Computed values

We ran r2SCAN+rVV10 on a slab model of the tetragonal HfO2 (112) surface (P42/nmc, free-standing, 8 cation layers) (indexed on a 3.6 × 3.6 × 5.2 Å cell, with 1 H2O taken up on each face per 36 Å² cell) (remark: not checked against measurements; it may have no barrier to the lower form; only metastable) and found that its excess energy over the most stable geometry identified for the same slab is 20 meV per cation.